DFT results

r2SCAN-D4//ωB97X-D3(BJ) run on gas-phase DEA pathway of WCl2(OH) with WCl2⁻ as the ionic fragment and OH as the neutral fragment (remark: not checked against measurements; a ground state's spin is unsure) finished: thermochemical reaction threshold ΔE(0 K) = 3.20 eV
HSE06 on r2SCAN+rVV10 geometries run on Dy:HfO2 in the non-polar Pbcn phase, with Dy on 6.25% of cation sites and compensating V_O on 1.56% of O sites, stress-free, one quasi-random Hf30Dy2O63 cell (remark: not checked against measurements; 4f levels left out) finished: calculated electronic band gap (counting any defect levels) = 5.0 eV
HSE06-D3(BJ)//r2SCAN+rVV10 run on fluorinated β-Ga2O3(010), with 2.9 terminal F and 8.7 bridging F per nm², etch step *GaF3 + HF(g) → *GaF3-F + H (on 1 O) (HF splitting its H-F bond), 1.37 nm² cell (remark: not checked against measurements; the surface is metastable, as it has a lower form) finished: adsorption energy of the pre-reaction complex (negative if exothermic) = -1.18 eV, energy change on forming the product from the separated reactants = -0.79 eV
r2SCAN ΔSCF on HSE06 geometries run on Al0.25Ga0.75N grown pseudomorphically on GaN(0001), Ga atom (bonded to 1 H at 1.83 Å and 4 N at 1.98 to 2.03 Å; bonded to the added H; 6.1 Å into the Al0.25Ga0.75N from the interface at the N face (000-1) of GaN) at interstitial H (charge -1; 5.4 Å into the Al0.25Ga0.75N from the interface at the N face (000-1) of GaN) in a stack (remark: atoms' shifts narrowly missed their lab check; one small model of the interface; the alloy is an ordered stand-in) finished: XPS binding-energy shift of Ga 2p from the same atom's defect-free value = -0.73 eV
r2SCAN+rVV10 run on Mo-doped Janus 2H-MoSSe monolayer, Mo on the Se sublattice, free-standing finished: preferred charge state when the Fermi level lies at the middle of the band gap = 0.00 e
scalar-relativistic MP2 run on two-atom system of uncharged Se and Rb in free space, lowest electronic state found, relative to the separate atoms (remark: not checked against measurements) finished: interaction energy ΔE_int at 0.8 Å = 384.4 eV, interaction energy ΔE_int at 0.9 Å = 248.0 eV, interaction energy ΔE_int at 1 Å = 165.4 eV, interaction energy ΔE_int at 1.1 Å = 111.4 eV, interaction energy ΔE_int at 1.2 Å = 75.06 eV, interaction energy ΔE_int at 1.3 Å = 50.62 eV
LAK + Boltzmann transport with a constant mean free path run on SrAg2 [Imma], r2SCAN structure, axes a < b < c (remark: the same calculation in r2SCAN missed its lab check) finished: ordinary low-field Hall coefficient RH for B ∥ a at 295 K (negative for electrons) = -4.63 ×10⁻¹⁰ m³/C, low-field Hall coefficient R0 for H ∥ b at T = 295 K = -4.14 ×10⁻¹⁰ m³/C, low-field ordinary Hall coefficient RH at 295 K for B ∥ c = -2.37 ×10⁻¹⁰ m³/C, direction-averaged ordinary low-field Hall coefficient RH at 295 K (negative for electrons) = -3.71 ×10⁻¹⁰ m³/C
DFT-LDA run on RP-phase Ba3Hf2O7, stress-free, space group I4/mmm, the ideal Ruddlesden-Popper cell's axes a ≤ b (remark: the same calculation in r2SCAN+rVV10 missed its lab check) finished: soft-mode wavenumber along a = 104 cm^-1, soft-mode frequency ωs in the b direction = 104 cm^-1, soft-mode frequency along the c axis = 127 cm^-1, Δε_soft/ε_ion along a = 0.26, ratio of the soft-mode dielectric strength to the ionic permittivity along b = 0.26, fraction of the c-axis ionic permittivity due to the soft mode = 0.23
r²SCAN run on reduced-density amorphous InGaZnO4 (ρ = 5.53 g cm⁻³), O atom (bonded to 4 In at 2.06 to 2.42 Å), defect-free, quenched sample 4 (remark: such values missed their lab check; a learned potential made the glass) finished: ¹⁷O quadrupole coupling constant (C_Q) = 3.45 MHz, asymmetry parameter η of the electric field gradient tensor = 0.58
r2SCAN molecular dynamics run on fluorinated monoclinic ZrO2(-111), with 18.0 F per nm², recoil ejection of O from the surface, kick along the outward normal to the O atom, which has 3 O-Zr bonds to the surface and lies 1.89 Å below the highest atom, 1.33 nm² cell at 0 K (remark: not checked against measurements; from the kinematics of one elastic head-on hit from behind, so not a sputtering threshold) finished: kinematic minimum of the He ion energy for producing the threshold recoil = 16.9 eV, kinematic minimum of the Ne ion energy for producing the threshold recoil = 11.0 eV, kinematic minimum of the Ar ion energy for producing the threshold recoil = 13.2 eV, kinematic minimum of the Kr ion energy for producing the threshold recoil = 20.1 eV, kinematic minimum of the Xe ion energy for producing the threshold recoil = 27.9 eV, threshold incident electron energy Eth for knock-on ejection = 73.6 keV
rev-vdW-DF2 run on surface reaction CF3C(O)2CHC(CF3)O_ads → CHC(CF3)O_ads + CF3C(O)O_ads over Rh(111) (remark: not checked against measurements) finished: ΔrE for separately adsorbed species = -0.93 eV
rev-vdW-DF2 run on hydroxylated monoclinic HfO2(-111), with 2.3 terminal OH and 2.3 bridging OH per nm², band of the symmetric N-C stretch of CH3 bonded to N (mixed with the rock of CH3 bonded to N; one mode per cell) at the reacting site after the step O-H* + SiMe2(NMe2)2 → O-SiMe2(NMe2)* + HNMe2, 1.3 nm² cell (remark: not checked against measurements; the product may have lower forms) finished: out-of-plane IR intensity per cell = 16 km/mol